orthorhombic HfPd<sub>3</sub>Sc<sub>2</sub> (Cmmm) by r2SCAN meta-GGA => R at λ = 450 nm 23 %, R at λ = 550 nm 41 %, R at λ = 633 nm 57 %, R at λ = 650 nm 59 %
hexagonal SiSrZn (P6<sub>3</sub>/mmc) by r2SCAN meta-GGA => R at λ = 450 nm 29 %, R at λ = 550 nm 48 %, R at λ = 633 nm 49 %, R at λ = 650 nm 49 %
cubic Fe<sub>3</sub>Si (Pm-3m) by r2SCAN meta-GGA => R at λ = 450 nm 52 %, R at λ = 550 nm 65 %, R at λ = 633 nm 64 %, R at λ = 650 nm 63 %
Y2PdGa2 (P4/mbm) by r2SCAN meta-GGA => R at λ = 450 nm 36 %, R at λ = 550 nm 56 %, R at λ = 633 nm 54 %, R at λ = 650 nm 54 %
CaFe3Si2 (P6/mmm) by r2SCAN meta-GGA => R at λ = 450 nm 50 %, R at λ = 550 nm 47 %, R at λ = 633 nm 54 %, R at λ = 650 nm 54 %
ZrIn2Sb (P4mm) by r2SCAN meta-GGA => R at λ = 450 nm 57 %, R at λ = 550 nm 61 %, R at λ = 633 nm 63 %, R at λ = 650 nm 63 %
orthorhombic LaSi<sub>4</sub>Y<sub>2</sub>Zn<sub>4</sub> (Immm) by r2SCAN meta-GGA => R at λ = 450 nm 49 %, R at λ = 550 nm 49 %, R at λ = 633 nm 49 %, R at λ = 650 nm 50 %
tetragonal Ag<sub>3</sub>Ti (P4/nmm) by r2SCAN meta-GGA => R at λ = 450 nm 72 %, R at λ = 550 nm 74 %, R at λ = 633 nm 73 %, R at λ = 650 nm 73 %
Ca5Si7 (P-62m) by r2SCAN meta-GGA => R at λ = 450 nm 44 %, R at λ = 550 nm 38 %, R at λ = 633 nm 36 %, R at λ = 650 nm 36 %
tetragonal Ag<sub>4</sub>SnZn<sub>2</sub> (I4/mmm) by r2SCAN meta-GGA => R at λ = 450 nm 78 %, R at λ = 550 nm 78 %, R at λ = 633 nm 77 %, R at λ = 650 nm 78 %
Y2Ni3CuSn4 (P-4m2) by r2SCAN meta-GGA => R at λ = 450 nm 42 %, R at λ = 550 nm 43 %, R at λ = 633 nm 43 %, R at λ = 650 nm 45 %
L12 NbRu<sub>3</sub> by r2SCAN meta-GGA => R at λ = 450 nm 72 %, R at λ = 550 nm 59 %, R at λ = 633 nm 58 %, R at λ = 650 nm 60 %
tetragonal GaIr<sub>2</sub>Zn<sub>2</sub> (P4/mbm) by r2SCAN meta-GGA => R at λ = 450 nm 50 %, R at λ = 550 nm 48 %, R at λ = 633 nm 54 %, R at λ = 650 nm 54 %
TbNi4Au (F-43m) by r2SCAN meta-GGA => R at λ = 450 nm 57 %, R at λ = 550 nm 65 %, R at λ = 633 nm 65 %, R at λ = 650 nm 65 %
tetragonal CuNb<sub>5</sub>Rh<sub>4</sub> (P4/mmm) by r2SCAN meta-GGA => R at λ = 450 nm 58 %, R at λ = 550 nm 63 %, R at λ = 633 nm 61 %, R at λ = 650 nm 60 %
hexagonal C<sub>3</sub>CuHf<sub>4</sub> (P6<sub>3</sub>/mmc) by r2SCAN meta-GGA => R at λ = 450 nm 45 %, R at λ = 550 nm 47 %, R at λ = 633 nm 48 %, R at λ = 650 nm 48 %
Mg4In3 (Immm) by r2SCAN meta-GGA => R at λ = 450 nm 85 %, R at λ = 550 nm 87 %, R at λ = 633 nm 84 %, R at λ = 650 nm 83 %
TbCu2In (Fm-3m) by r2SCAN meta-GGA => R at λ = 450 nm 42 %, R at λ = 550 nm 52 %, R at λ = 633 nm 46 %, R at λ = 650 nm 46 %
tetragonal CuLa<sub>2</sub>Pt<sub>4</sub>Zn<sub>3</sub> (P-4m2) by r2SCAN meta-GGA => R at λ = 450 nm 51 %, R at λ = 550 nm 49 %, R at λ = 633 nm 56 %, R at λ = 650 nm 58 %
orthorhombic B<sub>2</sub>Ni<sub>3</sub>V<sub>2</sub> (Cmmm) by r2SCAN meta-GGA => R at λ = 450 nm 57 %, R at λ = 550 nm 57 %, R at λ = 633 nm 59 %, R at λ = 650 nm 59 %
hexagonal AgPbY (P-62m) by r2SCAN meta-GGA => R at λ = 450 nm 56 %, R at λ = 550 nm 52 %, R at λ = 633 nm 50 %, R at λ = 650 nm 49 %
Ti2AuGa3 (Imm2) by r2SCAN meta-GGA => R at λ = 450 nm 47 %, R at λ = 550 nm 48 %, R at λ = 633 nm 49 %, R at λ = 650 nm 49 %
tetragonal Ga<sub>2</sub>TiZr (P4/mmm) by r2SCAN meta-GGA => R at λ = 450 nm 47 %, R at λ = 550 nm 46 %, R at λ = 633 nm 50 %, R at λ = 650 nm 51 %
tetragonal BaGaPd<sub>2</sub>Sn (P4/nmm) by r2SCAN meta-GGA => R at λ = 450 nm 42 %, R at λ = 550 nm 62 %, R at λ = 633 nm 66 %, R at λ = 650 nm 67 %